Simulation summary

formula & space group & case & method & remark & computed bandgap [eV] \\
\hline
ScZrTaO6 & P42nm & -2.4% biaxial strain in the (001) plane & B1WC & - & 4.88 \\
CdZnGe$_{2}$Sb$_{4}$ & I-4 & - & HISS & - & 0.64 \\
InAl$_{3}$SbAs$_{3}$ & Pm & at the lattice parameters of InGa$_{3}$SbAs$_{3}$ & HSE06 hybrid DFT & - & 1.38 \\
ordered Sn$_{0.0625}$Ge$_{0.75}$Si$_{0.1875}$ & P3m1 & +1.5% biaxial strain parallel to (0001) & TM & - & 0.00 \\
Pb$_{3}$Zr$_{2}$SnO$_{9}$ & P3m1 & - & M06-SX & - & 4.48 \\
BeAl$_{2}$Te$_{2}$Se$_{2}$ & P1 & - & WC & - & 1.88 \\
VTaCSe$_{2}$ & P3m1 & - & vdW-DF-C09 & - & 0.00 \\
InGa2AlP4 & R3m & on the lattice of InGa2AlAs4 & rMGGAC & doubtful: the run may have ended in a false, metastable or unconverged electronic or spin state & 1.89 \\